Ti2FeAuCo2Al2 [P-4m2], -0.75% biaxial strain in the (001) plane by r2SCAN meta-GGA -> average DOS within approximately ±0.4 eV of the Fermi level 0.325 states/eV per atom, maximum local spin moment 1.480 μB
V4MnMo3 [Im-3m] by r2SCAN-L -> average DOS within approximately ±0.4 eV of the Fermi level 0.734 states/eV per atom
Mn2CoGa3 [P4/mmm] by r2SCAN meta-GGA -> average DOS within approximately ±0.4 eV of the Fermi level 0.506 states/eV per atom, maximum local spin moment 3.102 μB
ZrTiWTe6 [P-31m] by DFT-LDA -> average DOS within approximately ±0.4 eV of the Fermi level 0.545 states/eV per atom
ordered CaAl0.5Ga0.5N [P4mm] by DFT (PBEsol) (remark: doubtful) -> average DOS within approximately ±0.4 eV of the Fermi level 0.167 states/eV per atom
HfZrB [P2/m], under biaxial strain of -0.8% in the (001) plane by DFT (PBEsol) -> average DOS within approximately ±0.4 eV of the Fermi level 0.622 states/eV per atom, strain energy per atom 2.206 meV per atom, half-trace of the in-plane stress tensor (compression negative) -2.576 GPa
TiBi4 [Ibam] by DFT-LDA -> average DOS within approximately ±0.4 eV of the Fermi level 0.691 states/eV per atom
La4Zn4Al3In [Pm], -2.25% uniaxial strain along [100], other dimensions held by r2SCAN+SOC -> average DOS within approximately ±0.4 eV of the Fermi level 0.514 states/eV per atom
CaLaGdCu6 [P6/mmm] by DFT (PBEsol) -> average DOS within approximately ±0.4 eV of the Fermi level 0.730 states/eV per atom, spin polarisation of the electronic states near the Fermi level -16.68 %, maximum local spin moment 6.843 μB
Ga7P2Bi4Sb [R3m] by DFT-LDA -> average DOS within approximately ±0.4 eV of the Fermi level 0.113 states/eV per atom
HfSnSe2Te2 [Pm], -3% biaxial strain in (001), no Poisson relaxation by SCAN -> average DOS within approximately ±0.4 eV of the Fermi level 0.254 states/eV per atom
Ni4Au3 [I4/mmm], non-spin-polarized by r2SCAN+rVV10 -> average DOS within approximately ±0.4 eV of the Fermi level 1.334 states/eV per atom, relative energy E_rel (FM-initialized state taken as zero) 78.41 meV per Ni atom
Ta2V2CrRh [Cm] by optB88-vdW -> average DOS within approximately ±0.4 eV of the Fermi level 0.815 states/eV per atom
Ga2Al4N5P [P3m1] by r2SCAN+SOC -> average DOS within approximately ±0.4 eV of the Fermi level 0.042 states/eV per atom
Ti2PtAl3 [P63/mmc], under biaxial strain of +3% in the (0001) plane by DFT-LDA -> average DOS within approximately ±0.4 eV of the Fermi level 1.020 states/eV per atom, maximum local spin moment 0.000 μB
VFeAs2 [Pmc21], up-down-up-down spin configuration by HSE06 hybrid DFT -> average DOS within approximately ±0.4 eV of the Fermi level 0.199 states/eV per atom, maximum local spin moment 2.780 μB